{"compound": "amorphous InGaZnO4 (a-InGaZnO4)", "system": "O atom (bonded to 2 In and 1 Ga; 3.97 Å from the defect) at interstitial H (charge +1; as a hydroxyl; nearest metals In at 2.5 Å, In at 2.7 Å, Ga at 2.7 Å, Ga at 2.9 Å and In at 3.1 Å)", "method": "r2SCAN", "remark": "such values missed their lab check; a learned potential made the glass", "¹⁷O C_Q [MHz]": 5.32, "ηQ": 0.20}
{"compound": "low quartz (silicon(IV) oxide)", "system": "Li_{i}–B_{Si} center, charge 0, C1 but nearly C2 symmetry, local vibrational mode: the 3rd highest of 4, in a phonon gap", "method": "r2SCAN", "remark": "its lab check passed, but had no case like this", "ν_harm [1/cm]": 938, "harmonic vibrational frequency with the defect's ¹¹B replaced by ¹⁰B [1/cm]": 959}